DFT results

NaCu2SnF8 in Cmmm by HSE → theoretical band gap Eg 0.32 eV
Li4RuO5 in C2/c by HSE → theoretical band gap Eg 2.66 eV
RbLi2Br2Cl in Cmcm by HSE → theoretical band gap Eg 5.78 eV
C4HCl2NO2 in P21/c by HSE → theoretical band gap Eg 3.25 eV
GeAt2 in R-3m by HSE → theoretical band gap Eg 1.76 eV
PbCrIO6 in P312 by r²SCAN → theoretical band gap Eg 1.89 eV
NaTl2In3Cl6 in C2/m by r2SCAN+rVV10 → theoretical band gap Eg 1.67 eV
VNiPt3 in C2/c by r²SCAN → theoretical band gap Eg 0.00 eV
Ba2RhRuO6 in C2/m by r²SCAN → theoretical band gap Eg 0.00 eV
Tm2NiAs2 in P63/mmc by HSE (remark: 4f levels left out) → theoretical band gap Eg 0.00 eV
CaSc2I6 in P-1 by r2SCAN+rVV10 → theoretical band gap Eg 0.55 eV
PuSeF in P21/m by HSE → theoretical band gap Eg 1.86 eV
C12H14N6Ni in P-1 by HSE → theoretical band gap Eg 4.49 eV
Sr2Ti13O22 in C2 by HSE → theoretical band gap Eg 1.61 eV
ZnBe2Te3 in Cc by GW (G0W0@r2SCAN) → theoretical band gap Eg 3.21 eV
SrZrPd2Sb2 in P-3m1 by HSE → theoretical band gap Eg 0.00 eV